Calculated properties

Formula & Symmetry & measured & Method & Remark & Result \\
\hline
SrHgAl₂Br₈ & R3̄ & - & r2SCAN+rVV10 & - & first-neighbor distance r(Al–Br) 2.24 Å; first-neighbor distance r(Sr–Br) 3.06 Å; first-neighbor distance r(Hg–Br) 3.80 Å \\
SrLaCrO₄ & I4mm & - & r2SCAN+U & - & B/G 1.75; longitudinal elastic wave velocity (v_l) 6.70 km/s; v_t 3.82 km/s; Debye velocity 4.24 km/s; Θ_D 533 K; κ_min 1.4 W m-1 K-1 \\
Ni2Al5 & C2/c & - & DFT (r2SCAN) & - & bulk modulus 120 GPa \\
Ag₅PdSe₅ & C2/m & - & DFT (r2SCAN) & - & L* value 71; a* 0.00; CIE b* 5; C* 5 \\
MnNi₆Zn₂ & Fmmm & - & DFT (r2SCAN) & - & main component V_zz of the EFG tensor at Mn -2.16 ×10²¹ V/m²; EFG asymmetry (Mn) 0.14; magnitude of the Mn quadrupole coupling constant 17.2 MHz; highest ν_NQR(Mn) 5.14 MHz; main component V_zz of the EFG tensor at Zn -1.27 ×10²¹ V/m²; EFG asymmetry (Zn) 0.04 \\
Ir₂NiGa & Fm3̄m & - & DFT (r2SCAN) & - & mean net atomic charge of Ir from Bader analysis -0.63 e; mean net atomic charge of Ni from Bader analysis 0.42 e; mean net atomic charge of Ga from Bader analysis 0.85 e \\
La2NiPdN & P4/mmm & - & DFT (r2SCAN) & - & free-carrier plasma energy without interband screening 3.96 eV; minimum principal-axis bare plasma energy ħω_p,min 3.68 eV; lowest volume plasmon energy E_p 7.62 eV; solar absorptance α_s (opaque) 50 %; visible light transmittance of a 10 nm film 28 %; bandwidth of hyperbolic dispersion 0.00 eV \\
NaSrBi & P-62m & - & r2SCAN+rVV10 shifted to the HSE06 gap & - & theoretical absorption onset energy minus bandgap 0.20 eV; direct absorption onset at α = 10 μm⁻¹ 1.94 eV; absorption coefficient at 589 nm from direct transitions 14 per μm; photovoltaic efficiency limit of a 0.5 μm film from direct optical transitions 22.5 % \\
Fe4ZnAl & Cmcm & - & DFT (r2SCAN) & - & main component V_zz of the EFG tensor at Zn 4.26 ×10²¹ V/m²; EFG asymmetry (Zn) 0.65; magnitude of the Zn quadrupole coupling constant 12.6 MHz; highest ν_NQR(Zn) 3.52 MHz; main component V_zz of the EFG tensor at Al -1.05 ×10²¹ V/m²; EFG asymmetry (Al) 0.52 \\
SrGe2F6 & C2/m & - & r2SCAN+rVV10 & - & mean net atomic charge of Sr from Bader analysis 1.76 e; mean net atomic charge of Ge from Bader analysis 1.48 e; mean net atomic charge of F from Bader analysis -0.79 e \\
Sc₂RuPt & P4/mmm & - & DFT (r2SCAN) & - & atomic volume 16.8 Å³/atom \\
Pd₇InAs₂ & I4/mmm & - & DFT (r2SCAN) & - & L* value 81; a* 1; CIE b* 6; C* 6 \\
La₂PdAs₂ & P6₃/mmc & - & r2SCAN+rVV10 & metallic, and in good metals electrons carry most of the heat & B/G 2.06; longitudinal elastic wave velocity (v_l) 4.55 km/s; v_t 2.47 km/s; Debye velocity 2.75 km/s; Θ_D 280 K; κ_min 0.62 W m-1 K-1 \\
Ba₃AgIn₃ & C2/m & - & DFT (r2SCAN) & - & mean net atomic charge of Ba from Bader analysis 1.15 e; mean net atomic charge of Ag from Bader analysis -0.74 e; mean net atomic charge of In from Bader analysis -0.90 e \\
LaCuSe₂ & P2₁/c & - & r2SCAN+rVV10 & - & m_e* at 4° from the (100) plane normal 0.25 m0; effective mass of electrons along the crystallographic b axis 0.30 m0; electron effective mass at 4° from the c axis 0.50 m0 \\
Fe₆Sn₂₃ & Fm3̄m & - & DFT (r2SCAN) & - & partial DOS of Fe 3d states at E_F per eV and Fe atom 1.02; partial DOS of Sn 5s states at E_F per eV and Sn atom 0.074; partial DOS of Sn 5p states at E_F per eV and Sn atom 0.32 \\
La₂Ni₃ & Cmce & - & DFT (r2SCAN) & - & lanthanum 5d occupation number per atom 2.5; DOS-weighted average of E − E_F over occupied La 5d states -2.37 eV; lanthanum 4f occupation number per atom 0.2; DOS-weighted average of E − E_F over occupied La 4f states -1.83 eV; nickel 3d occupation number per atom 8.8; DOS-weighted average of E − E_F over occupied Ni 3d states -1.95 eV \\
Cs₄CaCd₃F₁₂ & Im3̄m & - & DFT (r2SCAN) & - & energy spacing of the two uppermost valence bands 0.52 eV \\
CaYbI₄ & P2/m & - & r2SCAN+rVV10 & - & CBM effective mass 0.60 m0 \\
Pd₇BiTe₂ & I4/mmm & - & DFT (r2SCAN) & - & first-neighbor distance r(Pd–Te) 2.65 Å; first-neighbor distance r(Pd–Bi) 2.87 Å; first-neighbor distance r(Pd–Pd) 2.87 Å \\
Hf₃Rh₄Zn & P4/mmm & - & DFT (r2SCAN) & - & atomic volume 16.3 Å³/atom \\
barium tetratitanate & Pmmn & band gap = 3.7 eV & hybrid DFT (HSE06) & - & theoretical band gap 4.43 eV \\
Mg₂RhPd & Fm3̄m & - & DFT (r2SCAN) & - & imaginary dielectric function ε_2 (interband only) at 0.5 eV 14; imaginary dielectric function ε_2 (interband only) at 0.75 eV 18; imaginary dielectric function ε_2 (interband only) at 1 eV 24; imaginary dielectric function ε_2 (interband only) at 1.25 eV 28; imaginary dielectric function ε_2 (interband only) at 1.5 eV 25; imaginary dielectric function ε_2 (interband only) at 2 eV 16 \\
PdAu₄In₂ & Cmmm & - & DFT (r2SCAN) & - & imaginary dielectric function ε_2 (interband only) at 0.5 eV 75; imaginary dielectric function ε_2 (interband only) at 0.75 eV 61; imaginary dielectric function ε_2 (interband only) at 1 eV 46; imaginary dielectric function ε_2 (interband only) at 1.25 eV 28; imaginary dielectric function ε_2 (interband only) at 1.5 eV 18; imaginary dielectric function ε_2 (interband only) at 2 eV 14 \\